DFT results

compound, case, functional, remark, passivation reaction energy (negative if exothermic) exchanging atoms with α-rhombohedral B and Si (Fermi level at mid-gap of GaN) [eV]
substitutional B at the Si dangling-bond site (three N neighbours) near the interface between Si3N4 and the polar faces of GaN, "1.0 Å into amorphous Si3N4 from interface 2 (N face, (000-1), of GaN)", HISS, one site in one model; not checked against measurements, 0.53